First-principles data

r2SCAN ΔSCF on r2SCAN+rVV10 geometries gives a surface Hf atom (bonded to 6 O, and to Cl of the adsorbate; 1.1 Å below the adsorbate-free surface's top heavy atom) beside reacted HCl (split into Cl (on Hf) and H (on O)) on hydroxylated monoclinic HfO2(001) surface (7.6 bridging OH/nm²) (0.95 nm⁻² coverage) (remark: its lab check passed, but had no case like this; other products may be lower; less sure for a transition metal in a compound) a Hf 4f7/2 BE shift from the substrate signal of 0.44 eV, a Hf 4f7/2 XPS shift due to initial-state effects, measured from the substrate's own peak of 0.26 eV and a relaxation contribution to the Hf 4f7/2 chemical shift with respect to the substrate peak of 0.18 eV.